{"compound": "ZrTi2NbO8", "space_group": "P-1", "method": "r2SCAN+rVV10", "maximum atom-resolved spin moment [μB]": 0.358}
{"compound": "Zn3STe2", "space_group": "P3m1", "method": "PET-OMat-S (machine-learned potential)", "remark": "without LO-TO splitting", "highest-frequency Γ mode without LO–TO splitting [cm^-1]": 284}